Crystal, Space group, Method, Result
Al3Rh2Re, No. 123, DFT-r2SCAN, "near-Fermi-level density of states (DOS, window half-width ≈ 0.4 eV) 0.513 states/eV per atom; frequency of the highest optical mode at Γ in the computed cell 405.6 cm^-1"
Al4GaN2Sb3, No. 119, DFT-r2SCAN, minimum optical phonon frequency ω_min at the Γ point (imaginary modes negative) 42.34 cm^-1
InGaAl3P5, Imm2, DFT-PBEsol, volume 21 Å³ per atom
In7As2Sb5, No. 160, MACE-MPA-0+D3(BJ) (machine-learned potential), single-crystal elastic constant C44 15.01 GPa; Voigt-Reuss-Hill Poisson ratio ν_VRH 0.335; HV (empirical estimate) 2.617 GPa; polycrystalline longitudinal elastic wave velocity vl 3.527 km s⁻¹; S-wave velocity of the polycrystalline material 1.756 km s⁻¹; elastic Debye temperature θD 182.9 K